Computed values

α-germanium monoselenide (space group #62), +1.5% [010] uniaxial strain, lateral dimensions fixed / DFT (LDA) (remark: doubtful) / harmonic mean of the directional hole effective masses 1.584 m0
POF (space group P21), +1.2% uniaxial strain along [001] / r²SCAN+D3(BJ) (remark: doubtful) / harmonic mean of the directional hole effective masses 1.078 m0